Computed values

* lanthanum thorium nitride (La3ThN4) in P4/mmm, no. 123: DFT (PBE) calculated VBM–CBM gap 0.00 eV
* ThPt2 in I4/mmm, (001) surface: r2SCAN+rVV10 surface formation energy 1.39 J m-2
* Ga-doped (10^19.9 cm⁻³) GeSi with x_Si = 50% and a growth temperature of 900 °C: VASP (PBEsol) (remark: in holes, at the solubility limit) log10 of the doping limit per cubic centimeter 20.68
* Si: silicon with 1 B added and 4 Si removed, in charge state −2, structure f45c5e: DFT (r2SCAN) energy relative to the starting structure -1.81 eV
* barium aluminum silicide (Ba3Al2Si2) in Immm, no. 71: DFT (r2SCAN) ρ 3.91 g/cm³, energy above the convex hull of competing phases -21 meV atom⁻¹, E_coh per atom 3.69 eV/atom, density of states at the Fermi energy 0.39 per eV per atom
* cerium osmium boride (CeOs2B2) in I4/mmm, no. 139, (001) slab: DFT (r2SCAN) surface formation energy 1.38 J m-2
* zinc-doped CuAlS2 with a dopant concentration of 10^15 cm⁻³, grown at 500 °C with anion and copper shares of 1 and 1 respectively: HSE (33% exact exchange) defect energies with mass action decimal logarithm of the compensation charge density in cm⁻³ 14.58, chemical potential excess over saturation -0.641 eV
* RbNaCO3 in P63/mmc, no. 194: DFT (r2SCAN) V/N 13.9 Å³/atom
* silver gold scandium oxide (AgAuSc2O4) in R-3m, no. 166: hybrid DFT (HSE06) calculated smallest valence-to-conduction band separation at the same k-point 2.98 eV, ρ 6.88 g/cm³, energy above the convex hull of competing phases 10 meV atom⁻¹
* barium nickel arsenide (BaNi2As2) in P4/mmm, no. 123, (111) slab: DFT (r2SCAN) WF 3.56 eV
* SmTmBC2 in I4mm: DFT (r2SCAN) heat of formation -0.55 eV/atom
* LiBC in P63/mmc, (0001) surface: DFT (r2SCAN) WF 1.52 eV